According to r²SCAN, an Ag-for-Ir substitution (Ag(Ir)) in Ir2Mg2Si (C2/m) (1 in 12) has a substitution energy of 2.06 eV.
According to HSE, In substituting for Ga in Sr3Ga2P4 (C2/c) (1 in 8) (remark: doubtful: it includes the strain energy of another functional's geometry) has a substitution energy of 0.38 eV.
According to r²SCAN, a Cd-for-In substitution (Cd(In)) in GaIn2As2Sb (I-4m2) (1 in 10) has a substitution energy of 0.66 eV.
At the LDA level, a Sb-for-Ti substitution (Sb(Ti)) in SnTiSe4 (P-3m1) (1 in 6) (remark: doubtful: it includes the strain energy of another functional's geometry) shows a substitution energy of 2.76 eV.
According to PET-OMat-S+D3(BJ) (machine-learned potential), an Y-for-La substitution (Y(La)) (6-fold site) in Ti3La4O12 (R-3) (1 in 12) has a substitution energy of 0.18 eV.
At the r²SCAN level, a Si-for-N substitution (Si(N)) (next to 1 Al and 3 Ga) in ordered Ga0.75Al0.25N (Pmm2) (1 in 16) shows a substitution energy of 6.34 eV.
At the GGA-PBEsol level, V substituting for Ti in Ti3Zn3N (Fd-3m) (1 in 12) shows a substitution energy of 0.64 eV.
At the PET-MAD-S 1.6 (machine-learned potential) level, P substituting for S (next to 6 Hf) in HfZrCS (P-6m2) (1 in 8) shows a substitution energy of 1.02 eV.
According to rVV10, an I-for-Se substitution (I(Se)) (site 3 of 3) in Mo3NbS2Se6 (P-6m2) (1 in 18) has a substitution energy of 1.21 eV.
At the PET-OMat-S (machine-learned potential) level, a C-for-B substitution (C(B)) in orthorhombic RuB2 (1 in 16) shows a substitution energy of 1.76 eV.
At the SevenNet-l3i5 (machine-learned potential) level, Ga substituting for B in InAl2BP4 (C2) (1 in 6) shows a substitution energy of -2.02 eV.
At the GGA-PBEsol level, a W-for-Mn substitution (W(Mn)) (site 1 of 2) in NiFeMn2 (I-4m2) (1 in 16) (remark: doubtful: it relaxed to a cell whose proportions differ from the given one's by over 8%) shows a substitution energy of 0.54 eV.
According to r²SCAN, a Hg-for-Al substitution (Hg(Al)) in AlAuTa2 (P4/mmm) (1 in 8) has a substitution energy of 1.81 eV.
According to SevenNet-0 (machine-learned potential), a Mn-for-Ir substitution (Mn(Ir)) (next to 6 Gd and 3 In) in InIrGd (P31m) (1 in 9) has a substitution energy of 1.42 eV.
At the GGA-PBEsol level, a P-for-Te substitution (P(Te)) in Pt2Te (P63/mmc) (1 in 8) shows a substitution energy of -0.19 eV.
According to LDA, an Al-for-Sn substitution (Al(Sn)) in SnGa2Ti5 (Fmmm) (1 in 4) (remark: doubtful: it includes the strain energy of another functional's geometry) has a substitution energy of 0.55 eV.